DFT-r2SCAN gives an O atom (neighbours Zn at 1.91 Å (which has 3 O), In at 2.06 Å (4 O), In at 2.29 Å (6 O); 1.98 Å from the defect) with the most spin in its sphere at an O vacancy holding one H (charge 0; as H on metal; the missing O was bonded to 1 In and 2 Zn; nearest metals Zn at 1.8 Å, In at 1.9 Å, Zn at 2.1 Å, Zn at 2.5 Å and Zn at 3.2 Å) in amorphous InGaZnO4 of low density (5.24 g/cm³) (remark: a learned potential made the glass; this form is never the stable one in HSE06) an integrated s spin density within the atom's PAW sphere of 0.008 electrons and a p-orbital spin population in the atom's PAW sphere of 0.125 electrons. DFT-r2SCAN predicts that a Ga atom (neighbours O at 1.80, 1.83 and 1.89 Å; nearest metal Ga at 2.74 Å; 1.8 Å from the defect) with the most spin in its sphere at an O vacancy holding one H (charge 0; as H on metal; the missing O was bonded to 3 Ga; nearest metals Ga at 1.6 Å, Ga at 1.8 Å, Ga at 2.0 Å, Ga at 3.5 Å and Ga at 3.5 Å) in amorphous Ga-Zn oxide (Ga:Zn = 5:1) (remark: a learned potential made the glass; the structure isn't a minimum in HSE06; this form is never the stable one in HSE06) has an integrated s spin density within the atom's PAW sphere of 0.077 electrons, a p-orbital spin population in the atom's PAW sphere of 0.106 electrons and a d spin density integrated over the atom's PAW sphere of 0.010 electrons. LAK on r2SCAN geometries predicts that an O atom (neighbours Ga at 1.90 Å (which has 3 O), Zn at 1.97 Å (4 O), Zn at 2.09 Å (5 O), Zn at 2.20 Å (4 O); 2.43 Å from the defect) at an O vacancy holding one H (charge 0; as H on metal; the missing O was bonded to 1 Ga and 2 Zn; nearest metals Ga at 1.7 Å, Zn at 1.8 Å, Zn at 2.2 Å, Zn at 2.6 Å and Ga at 3.2 Å) in a-In–Ga–Zn–O with cation ratio In:Ga:Zn = 1:3:6 (remark: a learned potential made the glass; this form is never the stable one in HSE06) has an integrated s spin density within the atom's PAW sphere of 0.001 electrons and a p-orbital spin population in the atom's PAW sphere of 0.035 electrons. DFT-r2SCAN gives an In atom (neighbours O at 2.06, 2.07, 2.07, 2.24 and 2.36 Å; nearest metal Ga at 3.05 Å; 3.46 Å from the defect) at an O vacancy (charge +1; the missing O was bonded to 1 In, 1 Ga and 1 Zn; nearest metals Ga at 1.7 Å, Zn at 2.0 Å, In at 2.5 Å, Ga at 3.1 Å and In at 3.5 Å) in a-In–Ga–Zn–O with cation ratio In:Ga:Zn = 1:3:2 (remark: a learned potential made the glass; this form is never the stable one in HSE06) an integrated s spin density within the atom's PAW sphere of -0.001 electrons, a p-orbital spin population in the atom's PAW sphere of -0.002 electrons and a d spin density integrated over the atom's PAW sphere of 0.000 electrons. HSE06 on r2SCAN geometries predicts that an In atom (neighbours O at 2.06, 2.14, 2.16, 2.21 and 2.26 Å; nearest metal Zn at 3.03 Å; 2.11 Å from the defect) at an O vacancy (charge +1; the missing O was bonded to 1 In, 1 Ga and 2 Zn; nearest metals Zn at 1.8 Å, Zn at 2.1 Å, In at 2.1 Å, Ga at 2.4 Å and Zn at 3.5 Å) in a-In–Ga–Zn–O with cation ratio In:Ga:Zn = 1:1:2 (remark: a learned potential made the glass; it may ionize in a larger cell; this form is never the stable one in HSE06) has an integrated s spin density within the atom's PAW sphere of 0.009 electrons, a p-orbital spin population in the atom's PAW sphere of 0.006 electrons and a d spin density integrated over the atom's PAW sphere of 0.002 electrons. LAK on r2SCAN geometries gives an In atom (neighbours O at 2.10, 2.11, 2.12, 2.14 and 2.23 Å; nearest metal Ga at 3.05 Å; 2.47 Å from the defect) at interstitial H (charge 0; as H on metal; nearest metals Ga at 1.9 Å, In at 2.4 Å, In at 2.5 Å, In at 2.6 Å and Ga at 2.9 Å) in a-In–Ga–Zn–O with cation ratio In:Ga:Zn = 3:2:1 (remark: a learned potential made the glass; this form is never the stable one in HSE06) an integrated s spin density within the atom's PAW sphere of -0.005 electrons, a p-orbital spin population in the atom's PAW sphere of -0.005 electrons and a d spin density integrated over the atom's PAW sphere of 0.001 electrons. LAK on r2SCAN geometries gives an In atom (neighbours O at 2.03, 2.16, 2.16, 2.16 and 2.20 Å; nearest metal In at 2.98 Å; 2.66 Å from the defect) at an O vacancy (charge +1; the missing O was bonded to 3 In; nearest metals In at 1.9 Å, In at 2.1 Å, In at 2.7 Å, Zn at 3.2 Å and In at 3.6 Å) in a-In–Ga–Zn–O with cation ratio In:Ga:Zn = 3:1:1 (remark: a learned potential made the glass; this form is never the stable one in HSE06) an integrated s spin density within the atom's PAW sphere of -0.001 electrons, a p-orbital spin population in the atom's PAW sphere of -0.002 electrons and a d spin density integrated over the atom's PAW sphere of 0.000 electrons. LAK on r2SCAN geometries predicts that an O atom (neighbours Ga at 1.84 Å (which has 3 O), Ga at 1.89 Å (4 O), Ga at 1.99 Å (5 O); 2.83 Å from the defect) at an O vacancy (charge +1; the missing O was bonded to 3 Ga; nearest metals Ga at 1.8 Å, Ga at 1.8 Å, Ga at 2.0 Å, Ga at 3.3 Å and Ga at 3.5 Å) in amorphous In-Ga-O with In:Ga = 1:5 (remark: a learned potential made the glass; this form is never the stable one in HSE06) has an integrated s spin density within the atom's PAW sphere of 0.006 electrons and a p-orbital spin population in the atom's PAW sphere of 0.051 electrons. HSE06 on r2SCAN geometries predicts that a Ga atom (neighbours O at 1.84, 1.86, 1.91 and 1.93 Å; nearest metal Ga at 3.23 Å; 4.41 Å from the defect) at an O vacancy (charge +1; the missing O was bonded to 3 In and 1 Ga; nearest metals Ga at 1.8 Å, In at 2.3 Å, In at 2.6 Å, In at 2.7 Å and Ga at 3.6 Å) in amorphous In-Ga oxide (In:Ga = 1:1) (remark: a learned potential made the glass; this form is never the stable one in HSE06) has an integrated s spin density within the atom's PAW sphere of 0.005 electrons, a p-orbital spin population in the atom's PAW sphere of 0.005 electrons and a d spin density integrated over the atom's PAW sphere of 0.001 electrons. DFT-r2SCAN predicts that a Zn atom (neighbours O at 1.94, 1.95, 2.09 and 2.26 Å; nearest metal Zn at 2.78 Å; 2.32 Å from the defect) at an O vacancy (charge +1; the missing O was bonded to 4 Zn; nearest metals Zn at 1.8 Å, Zn at 2.3 Å, Zn at 2.5 Å, Zn at 2.7 Å and Zn at 3.1 Å) in amorphous Ga-Zn oxide (Ga:Zn = 1:5) (remark: a learned potential made the glass; it may ionize in a larger cell; this form is never the stable one in HSE06) has an integrated s spin density within the atom's PAW sphere of 0.003 electrons, a p-orbital spin population in the atom's PAW sphere of 0.004 electrons and a d spin density integrated over the atom's PAW sphere of 0.005 electrons. HSE06 on r2SCAN geometries predicts that a Ga atom (neighbours O at 1.87, 1.94, 2.00, 2.00 and 2.03 Å; nearest metal Ga at 2.95 Å; 1.85 Å from the defect) at an O vacancy (charge +1; the missing O was bonded to 3 Ga; nearest metals Ga at 1.8 Å, Ga at 1.9 Å, Ga at 2.1 Å, Zn at 2.7 Å and Ga at 3.6 Å) in amorphous In-Ga-Zn oxide (In:Ga:Zn = 1:2:1) (remark: a learned potential made the glass; this form is never the stable one in HSE06) has an integrated s spin density within the atom's PAW sphere of 0.003 electrons, a p-orbital spin population in the atom's PAW sphere of 0.010 electrons and a d spin density integrated over the atom's PAW sphere of 0.009 electrons.